{"formula": "a Si dangling bond (backed by two Si and one O) near the interface of HfO2/SiO2 on Si(001)", "case": "0.6 Å into the Si from interface 1, the upper (001) face of Si against SiO2, total charge 0, reaction: Si• + H2S → Si-SH + H", "xc": "r2SCAN + harmonic transition-state theory", "remark": "one path at one site in one model; the released atom ends up bonded, not free; more than one step, with one saddle converged; only H's modes are counted, with one too many at the saddle; no tunnelling; not checked against measurements", "hydrogen-to-deuterium isotope effect on the forward reaction rate at 125 °C": 0.7, "hydrogen-to-deuterium isotope effect on the forward reaction rate at 400 °C": 0.8, "hydrogen-to-deuterium isotope effect on the backward reaction rate at 125 °C": 0.8, "hydrogen-to-deuterium isotope effect on the backward reaction rate at 400 °C": 0.9}
{"formula": "Ge dangling-bond defect of the Ge_2O≡Ge type near the interface of Al2O3 on Ge(001)", "case": "0.3 Å into the Ge from interface 2, the lower (001) face of Ge against Al2O3, total charge 0, reaction: Ge-H → bare Ge + H in a nearby bond", "xc": "r2SCAN + harmonic transition-state theory", "remark": "one path at one site in one model; only H's modes are counted; no tunnelling; not checked against measurements", "hydrogen-to-deuterium isotope effect on the forward reaction rate at 125 °C": 2.1, "hydrogen-to-deuterium isotope effect on the forward reaction rate at 400 °C": 1.7, "hydrogen-to-deuterium isotope effect on the backward reaction rate at 125 °C": 1.7, "hydrogen-to-deuterium isotope effect on the backward reaction rate at 400 °C": 1.5}
{"formula": "Ge dangling bond with two Ge and one Si back-bond near the SiO2/Si0.25Ge0.75(001) interface, the Si0.25Ge0.75 relaxed", "case": "0.5 Å into the Si0.25Ge0.75 from interface 2, total charge 0, reaction: Ge• + H2 → Ge-H + H", "xc": "r2SCAN + harmonic transition-state theory", "remark": "one path at one site in one model; the released atom ends up bonded, not free; the reactants have a lower arrangement; only H's modes are counted, with one too many at the saddle; no tunnelling; the same calculation in HSE06 missed its lab check", "hydrogen-to-deuterium isotope effect on the forward reaction rate at 125 °C": 2.3, "hydrogen-to-deuterium isotope effect on the forward reaction rate at 400 °C": 1.7}
{"formula": "N3≡Ga• dangling bond near the Si3N4/GaN polar-face interfaces", "case": "0.6 Å into the GaN from interface 1, the Ga face, (0001), of GaN against Si3N4, total charge 0, reaction: Ga• + H2 → Ga-H + H", "xc": "r2SCAN + harmonic transition-state theory", "remark": "one path at one site in one model; the released atom ends up bonded, not free; the H2 is bound to the site; only H's modes are counted; no tunnelling; not checked against measurements", "hydrogen-to-deuterium isotope effect on the forward reaction rate at 125 °C": 3.1, "hydrogen-to-deuterium isotope effect on the forward reaction rate at 400 °C": 2.2, "hydrogen-to-deuterium isotope effect on the backward reaction rate at 125 °C": 5.7, "hydrogen-to-deuterium isotope effect on the backward reaction rate at 400 °C": 2.8}
{"formula": "N DB with two Si back bonds near the Si3N4/Al0.25Ga0.75N interfaces on the polar faces", "case": "5.2 Å into the amorphous Si3N4 from interface 1, the metal face, (0001), of Al0.25Ga0.75N against Si3N4, total charge 0, reaction: N• + H2 → N-H + H", "xc": "r2SCAN + harmonic transition-state theory", "remark": "one path at one site in one model; only H's modes are counted; no tunnelling; not checked against measurements", "hydrogen-to-deuterium isotope effect on the forward reaction rate at 125 °C": 3.4, "hydrogen-to-deuterium isotope effect on the forward reaction rate at 400 °C": 2.4, "hydrogen-to-deuterium isotope effect on the backward reaction rate at 125 °C": 2.5, "hydrogen-to-deuterium isotope effect on the backward reaction rate at 400 °C": 1.9}
{"formula": "normal As–As bond in the vicinity of the In0.5Ga0.5As(001)/Al2O3 interface (In0.5Ga0.5As with As termination)", "case": "1.2 Å into the In0.5Ga0.5As from interface 1, the upper As-terminated (001) face of In0.5Ga0.5As against Al2O3, total charge 0, reaction: among the atoms of As-As + HF, a step that breaks As-As, Al-O and F-H and forms As-As, As-H, Al-F and Al-F", "xc": "r2SCAN + harmonic transition-state theory", "remark": "one path at one site in one model; a more direct path may be much lower; an end point may not be fully relaxed; the path dips below its start; only H's modes are counted, with one too many at the saddle; no tunnelling; not checked against measurements", "hydrogen-to-deuterium isotope effect on the forward reaction rate at 125 °C": 1.3, "hydrogen-to-deuterium isotope effect on the forward reaction rate at 400 °C": 1.2}
{"formula": "O vacancy in the vicinity of the a-InGa3Zn2O8/a-HfO2 interface", "case": "0.7 Å into the amorphous InGa3Zn2O8 from interface 1, total charge 0, reaction: the O vacancy + H2 → 2 H on its cations", "xc": "r2SCAN + harmonic transition-state theory", "remark": "one path at one site in one model; an end point may not be fully relaxed; more than one step, with one saddle converged; only H's modes are counted; no tunnelling; not checked against measurements", "hydrogen-to-deuterium isotope effect on the forward reaction rate at 125 °C": 3.5, "hydrogen-to-deuterium isotope effect on the forward reaction rate at 400 °C": 2.5}
{"formula": "Si dangling bond with mixed Ge/O/Si backbonding near the interface of a HfO2/SiO2 stack on Si0.75Ge0.25(001) pseudomorphic to Si", "case": "0.6 Å into the Si0.75Ge0.25 from interface 1, the upper (001) face of Si0.75Ge0.25 against SiO2, total charge +1, reaction: Si-H + H in a bond of the channel → bare Si + H2", "xc": "r2SCAN + harmonic transition-state theory", "remark": "one path at one site in one model; only H's modes are counted; no tunnelling; the same calculation in HSE06 missed its lab check", "hydrogen-to-deuterium isotope effect on the forward reaction rate at 125 °C": 2.5, "hydrogen-to-deuterium isotope effect on the forward reaction rate at 400 °C": 1.8, "hydrogen-to-deuterium isotope effect on the backward reaction rate at 125 °C": 2.3, "hydrogen-to-deuterium isotope effect on the backward reaction rate at 400 °C": 2.1}
{"formula": "GeO2/Ge(001) interface with a nearby oxygen vacancy", "case": "5.1 Å into the amorphous GeO2 from interface 2, total charge 0, reaction: Ge-Ge + H2 → Ge-H + H-Ge", "xc": "r2SCAN + harmonic transition-state theory", "remark": "one path at one site in one model; may include a change elsewhere in the stack; only H's modes are counted; no tunnelling; not checked against measurements", "hydrogen-to-deuterium isotope effect on the forward reaction rate at 125 °C": 1.5, "hydrogen-to-deuterium isotope effect on the forward reaction rate at 400 °C": 1.6, "hydrogen-to-deuterium isotope effect on the backward reaction rate at 125 °C": 1.6, "hydrogen-to-deuterium isotope effect on the backward reaction rate at 400 °C": 1.4}
{"formula": "O vacancy defect near the interface of an amorphous Al2O3 film with a β-Ga2O3(-201) substrate", "case": "1.1 Å into the β-Ga2O3 from interface 1, total charge +2, reaction: H in the O vacancy + H on a nearby anion → the vacancy + H2", "xc": "r2SCAN + harmonic transition-state theory", "remark": "one path at one site in one model; the reactants have a lower arrangement; only H's modes are counted, with one too many at the saddle; no tunnelling; not checked against measurements", "hydrogen-to-deuterium isotope effect on the forward reaction rate at 125 °C": 2.0, "hydrogen-to-deuterium isotope effect on the forward reaction rate at 400 °C": 1.4}
{"formula": "O vacancy in the vicinity of the a-In3GaZn2O8/a-HfO2 interface", "case": "1.2 Å into the amorphous HfO2 from interface 2, total charge +2, reaction: H in the O vacancy + H on a nearby anion → the vacancy + H2", "xc": "r2SCAN + harmonic transition-state theory", "remark": "one path at one site in one model; an end point may not be fully relaxed; may include a change elsewhere in the stack; the reactants have a lower arrangement; only H's modes are counted; no tunnelling; not checked against measurements", "hydrogen-to-deuterium isotope effect on the forward reaction rate at 125 °C": 2.6, "hydrogen-to-deuterium isotope effect on the forward reaction rate at 400 °C": 1.9}
{"formula": "O vacancy in the vicinity of the a-SiO2/a-HfO2 interface", "case": "1.5 Å into the amorphous SiO2 from interface 1, total charge +2, reaction: H in the O vacancy + H on a nearby anion → the vacancy + H2", "xc": "r2SCAN + harmonic transition-state theory", "remark": "one path at one site in one model; more than one step, with one saddle converged; the reactants have a lower arrangement; only H's modes are counted; no tunnelling; not checked against measurements", "hydrogen-to-deuterium isotope effect on the forward reaction rate at 125 °C": 2.9, "hydrogen-to-deuterium isotope effect on the forward reaction rate at 400 °C": 2.0}
{"formula": "O vacancy in the vicinity of the a-InGaZn4O7/a-Al2O3 interface", "case": "1.3 Å into the amorphous Al2O3 from interface 2, total charge +1, reaction: H in the O vacancy → the vacancy + H on a nearby anion", "xc": "r2SCAN + harmonic transition-state theory", "remark": "one path at one site in one model; only H's modes are counted; no tunnelling; not checked against measurements", "hydrogen-to-deuterium isotope effect on the forward reaction rate at 125 °C": 2.1, "hydrogen-to-deuterium isotope effect on the forward reaction rate at 400 °C": 1.7}
{"formula": "host Al-O bond close to the interface of an amorphous Al2O3 film on amorphous SiO2", "case": "0.6 Å into the amorphous Al2O3 from interface 1, total charge 0, reaction: Al-O + H2O → Al-OH + H-O", "xc": "r2SCAN + harmonic transition-state theory", "remark": "one path at one site in one model; the bonds that change differ from those named; an end point may not be fully relaxed; more than one step, with one saddle converged; only H's modes are counted, with one too many at the saddle; no tunnelling; not checked against measurements", "hydrogen-to-deuterium isotope effect on the forward reaction rate at 125 °C": 1.5, "hydrogen-to-deuterium isotope effect on the forward reaction rate at 400 °C": 1.2}
{"formula": "O vacancy near the interface of amorphous HfO2 on single-layer WS2", "case": "6.1 Å into the amorphous HfO2 from interface 1, total charge +1, reaction: H in the O vacancy → the vacancy + H on a nearby anion", "xc": "r2SCAN+rVV10 + harmonic transition-state theory", "remark": "one path at one site in one model; only H's modes are counted, with one too many at the saddle; no tunnelling; not checked against measurements", "hydrogen-to-deuterium isotope effect on the forward reaction rate at 125 °C": 1.1, "hydrogen-to-deuterium isotope effect on the forward reaction rate at 400 °C": 1.0, "hydrogen-to-deuterium isotope effect on the backward reaction rate at 125 °C": 2.6, "hydrogen-to-deuterium isotope effect on the backward reaction rate at 400 °C": 1.7}
{"formula": "V_O near an interface of Hf0.5Zr0.5O2/SiO2/Si(001)", "case": "0.1 Å into the amorphous SiO2 from interface 2, the first interface of SiO2 with Hf0.5Zr0.5O2, total charge +1, reaction: H in the O vacancy → the vacancy + H on a nearby anion", "xc": "r2SCAN + harmonic transition-state theory", "remark": "one path at one site in one model; only H's modes are counted; no tunnelling; not checked against measurements", "hydrogen-to-deuterium isotope effect on the forward reaction rate at 125 °C": 2.1, "hydrogen-to-deuterium isotope effect on the forward reaction rate at 400 °C": 1.7}
{"formula": "O vacancy in the vicinity of the a-In3GaZn2O8/a-Al2O3 interface", "case": "0.4 Å into the amorphous Al2O3 from interface 1, total charge +2, reaction: H in the O vacancy + H on a nearby anion → the vacancy + H2", "xc": "r2SCAN + harmonic transition-state theory", "remark": "one path at one site in one model; may include a change elsewhere in the stack; only H's modes are counted; no tunnelling; not checked against measurements", "hydrogen-to-deuterium isotope effect on the forward reaction rate at 125 °C": 3.5, "hydrogen-to-deuterium isotope effect on the forward reaction rate at 400 °C": 2.3, "hydrogen-to-deuterium isotope effect on the backward reaction rate at 125 °C": 2.3, "hydrogen-to-deuterium isotope effect on the backward reaction rate at 400 °C": 2.1}
{"formula": "defect-free O site near the amorphous Al2O3/bixbyite In2O3(001) heterointerface", "case": "3.1 Å into the amorphous Al2O3 from interface 2, total charge +1, reaction: O-H → H on another O, sought towards the channel's middle", "xc": "r2SCAN + harmonic transition-state theory", "remark": "one path at one site in one model; may include a change elsewhere in the stack; an end point may not be fully relaxed; only H's modes are counted; no tunnelling; not checked against measurements", "hydrogen-to-deuterium isotope effect on the forward reaction rate at 125 °C": 3.8, "hydrogen-to-deuterium isotope effect on the forward reaction rate at 400 °C": 2.4}
{"formula": "N_2O≡Si dangling bond near the Si(001)/Si2N2O interface", "case": "3.5 Å into the amorphous Si2N2O from interface 1, total charge 0, reaction: Si• + H2O → Si-OH + H", "xc": "r2SCAN + harmonic transition-state theory", "remark": "one path at one site in one model; the released atom ends up bonded, not free; only H's modes are counted; no tunnelling; not checked against measurements", "hydrogen-to-deuterium isotope effect on the forward reaction rate at 125 °C": 5.0, "hydrogen-to-deuterium isotope effect on the forward reaction rate at 400 °C": 2.7, "hydrogen-to-deuterium isotope effect on the backward reaction rate at 125 °C": 1.2, "hydrogen-to-deuterium isotope effect on the backward reaction rate at 400 °C": 1.3}
{"formula": "O vacancy in the vicinity of the a-InGaZnO4/a-HfO2 interface", "case": "0.0 Å into the amorphous HfO2 from interface 1, total charge +2, reaction: H in the O vacancy + H on a nearby anion → the vacancy + H2", "xc": "r2SCAN + harmonic transition-state theory", "remark": "one path at one site in one model; may include a change elsewhere in the stack; only H's modes are counted; no tunnelling; not checked against measurements", "hydrogen-to-deuterium isotope effect on the forward reaction rate at 125 °C": 2.5, "hydrogen-to-deuterium isotope effect on the forward reaction rate at 400 °C": 1.9}
{"formula": "regular O site near the interface between amorphous InGaZn4O7 and amorphous HfO2 on top of it", "case": "5.5 Å into the amorphous HfO2 from interface 2, total charge +1, reaction: among the atoms of O-H, a step that breaks O-H, O-Hf, Hf-H and Hf-O and forms Ga-O, O-Hf, O-Hf, Hf-O, Hf-O, Hf-O and O-H", "xc": "r2SCAN + harmonic transition-state theory", "remark": "one path at one site in one model; a more direct path may be much lower; only H's modes are counted, with one too many at the saddle; no tunnelling; not checked against measurements", "hydrogen-to-deuterium isotope effect on the forward reaction rate at 125 °C": 0.9, "hydrogen-to-deuterium isotope effect on the forward reaction rate at 400 °C": 0.9, "hydrogen-to-deuterium isotope effect on the backward reaction rate at 125 °C": 1.1, "hydrogen-to-deuterium isotope effect on the backward reaction rate at 400 °C": 1.1}
{"formula": "O vacancy in the vicinity of the a-InGa3Zn2O8/a-Al2O3 interface", "case": "4.9 Å into the amorphous InGa3Zn2O8 from interface 1, total charge 0, reaction: the O vacancy + H2 → 2 H on its cations", "xc": "r2SCAN + harmonic transition-state theory", "remark": "one path at one site in one model; only H's modes are counted; no tunnelling; not checked against measurements", "hydrogen-to-deuterium isotope effect on the forward reaction rate at 125 °C": 4.1, "hydrogen-to-deuterium isotope effect on the forward reaction rate at 400 °C": 2.7, "hydrogen-to-deuterium isotope effect on the backward reaction rate at 125 °C": 2.2, "hydrogen-to-deuterium isotope effect on the backward reaction rate at 400 °C": 1.7}
{"formula": "O-vacancy defect near the interface of an amorphous SiO2 film on amorphous InGaZnO4 (model #2)", "case": "1.8 Å into the amorphous SiO2 from interface 2, total charge +2, reaction: H in the O vacancy + H on a nearby anion → the vacancy + H2", "xc": "r2SCAN + harmonic transition-state theory", "remark": "one path at one site in one model; only H's modes are counted, with one too many at the saddle; no tunnelling; not checked against measurements", "hydrogen-to-deuterium isotope effect on the forward reaction rate at 125 °C": 2.3, "hydrogen-to-deuterium isotope effect on the forward reaction rate at 400 °C": 1.4, "hydrogen-to-deuterium isotope effect on the backward reaction rate at 125 °C": 0.9, "hydrogen-to-deuterium isotope effect on the backward reaction rate at 400 °C": 1.1}
{"formula": "an O vacancy near the interface of amorphous Al2O3 on amorphous InGaZnO4", "case": "6.4 Å into the amorphous InGaZnO4 from interface 1, total charge 0, reaction: the O vacancy + H2 → 2 H on its cations", "xc": "r2SCAN + harmonic transition-state theory", "remark": "one path at one site in one model; an end point may not be fully relaxed; more than one step, with one saddle converged; only H's modes are counted, with one too many at the saddle; no tunnelling; not checked against measurements", "hydrogen-to-deuterium isotope effect on the forward reaction rate at 125 °C": 2.8, "hydrogen-to-deuterium isotope effect on the forward reaction rate at 400 °C": 1.9}
{"formula": "a C dangling bond (backed by three Si) near the interface of SiO2 on the polar faces of 4H-SiC (model 3)", "case": "0.7 Å into the 4H-SiC from interface 2, the C face, (000-1), of 4H-SiC against SiO2, total charge 0, reaction: C• + H2 → C-H + H", "xc": "r2SCAN + harmonic transition-state theory", "remark": "one path at one site in one model; only H's modes are counted; no tunnelling; the same calculation in HSE06 missed its lab check", "hydrogen-to-deuterium isotope effect on the forward reaction rate at 125 °C": 4.4, "hydrogen-to-deuterium isotope effect on the forward reaction rate at 400 °C": 2.8, "hydrogen-to-deuterium isotope effect on the backward reaction rate at 125 °C": 2.6, "hydrogen-to-deuterium isotope effect on the backward reaction rate at 400 °C": 2.0}
{"formula": "SiO2/Si(001)", "case": "Si dangling bond (backed by three Si, a model of the Pb1 centre) near the interface, 0.6 Å into the Si from interface 2, total charge 0, reaction: Si-H → bare Si + H in a nearby bond", "xc": "r2SCAN + harmonic transition-state theory", "remark": "one path at one site in one model; only H's modes are counted; no tunnelling; the same calculation in HSE06 missed its lab check", "hydrogen-to-deuterium isotope effect on the forward reaction rate at 125 °C": 2.0, "hydrogen-to-deuterium isotope effect on the forward reaction rate at 400 °C": 1.6, "hydrogen-to-deuterium isotope effect on the backward reaction rate at 125 °C": 1.9, "hydrogen-to-deuterium isotope effect on the backward reaction rate at 400 °C": 1.6}
{"formula": "O vacancy in the vicinity of the a-In2O3/a-HfO2 interface", "case": "2.4 Å into the amorphous In2O3 from interface 1, total charge +1, reaction: H in the O vacancy → the vacancy + H on a nearby anion", "xc": "r2SCAN + harmonic transition-state theory", "remark": "one path at one site in one model; only H's modes are counted; no tunnelling; not checked against measurements", "hydrogen-to-deuterium isotope effect on the forward reaction rate at 125 °C": 1.8, "hydrogen-to-deuterium isotope effect on the forward reaction rate at 400 °C": 1.6}
{"formula": "interface of SiO2 on Si0.5Ge0.5(001) (strained to match Si) with a nearby Si dangling bond whose three back bonds go to Ge, O and Si", "case": "0.7 Å into the Si0.5Ge0.5 from interface 2, total charge 0, reaction: Si-H → bare Si + H in a nearby bond", "xc": "r2SCAN + harmonic transition-state theory", "remark": "one path at one site in one model; only H's modes are counted; no tunnelling; the same calculation in HSE06 missed its lab check", "hydrogen-to-deuterium isotope effect on the forward reaction rate at 125 °C": 2.0, "hydrogen-to-deuterium isotope effect on the forward reaction rate at 400 °C": 1.7, "hydrogen-to-deuterium isotope effect on the backward reaction rate at 125 °C": 1.6, "hydrogen-to-deuterium isotope effect on the backward reaction rate at 400 °C": 1.5}
{"formula": "host Al-O bond close to the interface of an amorphous ZrO2 film on amorphous Al2O3", "case": "1.0 Å into the amorphous Al2O3 from interface 1, total charge 0, reaction: among the atoms of Al-O + HF, a step that breaks Zr-F, Zr-F, O-Al, O-H and Al-O and forms O-H, Al-F and Al-F", "xc": "r2SCAN + harmonic transition-state theory", "remark": "one path at one site in one model; a more direct path may be much lower; an end point may not be fully relaxed; only H's modes are counted, with one too many at the saddle; no tunnelling; not checked against measurements", "hydrogen-to-deuterium isotope effect on the forward reaction rate at 125 °C": 0.8, "hydrogen-to-deuterium isotope effect on the forward reaction rate at 400 °C": 0.9, "hydrogen-to-deuterium isotope effect on the backward reaction rate at 125 °C": 1.0, "hydrogen-to-deuterium isotope effect on the backward reaction rate at 400 °C": 1.0}
{"formula": "an N dangling bond (backed by three Ga) near the interface of SiO2 on the polar faces of GaN", "case": "0.9 Å into the GaN from interface 2, the N face, (000-1), of GaN against SiO2, total charge +1, reaction: N-H + H on an anion → bare N + H2", "xc": "r2SCAN + harmonic transition-state theory", "remark": "one path at one site in one model; more than one step, with one saddle converged; the reactants have a lower arrangement; a lower spin state wasn't relaxed; only H's modes are counted; no tunnelling; not checked against measurements", "hydrogen-to-deuterium isotope effect on the forward reaction rate at 125 °C": 11.6, "hydrogen-to-deuterium isotope effect on the forward reaction rate at 400 °C": 4.0}
{"formula": "near-interface Si dangling bond backed by three Si, HfO2 on Si(001)", "case": "0.7 Å into the Si from interface 2, the lower (001) face of Si against HfO2, total charge 0, reaction: Si• + NH3 → Si-NH2 + H", "xc": "r2SCAN + harmonic transition-state theory", "remark": "one path at one site in one model; the released atom ends up bonded, not free; more than one step, with one saddle converged; only H's modes are counted; no tunnelling; not checked against measurements", "hydrogen-to-deuterium isotope effect on the forward reaction rate at 125 °C": 6.3, "hydrogen-to-deuterium isotope effect on the forward reaction rate at 400 °C": 2.9, "hydrogen-to-deuterium isotope effect on the backward reaction rate at 125 °C": 1.7, "hydrogen-to-deuterium isotope effect on the backward reaction rate at 400 °C": 1.5}
{"formula": "normal As–As bond in the vicinity of the GaAs(001)/Al2O3 interface (GaAs with As termination)", "case": "1.0 Å into the GaAs from interface 1, the upper As-terminated (001) face of GaAs against Al2O3, total charge 0, reaction: As-As + H2O → As-OH + H-As", "xc": "r2SCAN + harmonic transition-state theory", "remark": "one path at one site in one model; an end point may not be fully relaxed; more than one step, with one saddle converged; only H's modes are counted, with one too many at the saddle; no tunnelling; not checked against measurements", "hydrogen-to-deuterium isotope effect on the forward reaction rate at 125 °C": 2.1, "hydrogen-to-deuterium isotope effect on the forward reaction rate at 400 °C": 1.5, "hydrogen-to-deuterium isotope effect on the backward reaction rate at 125 °C": 1.0, "hydrogen-to-deuterium isotope effect on the backward reaction rate at 400 °C": 1.0}